When LiMnAs (P4/nmm) is calculated with r2SCAN, averaged at 300 K, the direction-averaged hole mass is 0.96 m_e. We ran r2SCAN on Li4Si2H (Cmmm, No. 65) and found that its V/N is 13.0 Å³/atom. When SrPd2H3 (I4/mmm, No. 139) is calculated with r2SCAN, the V/N is 11.9 Å³/atom. We ran PBEsol, quasi-harmonic to first order on Ho3In (Pm-3m, No. 221) and found that its PBEsol coefficient of linear thermal expansion (CLTE) at room temperature, averaged over the three axes is 12.8 10⁻⁶/K, its average αL (PBEsol, 300–1000 K) is 13.2 10⁻⁶/K and its average Grüneisen parameter at room temperature (PBEsol) is 1.33.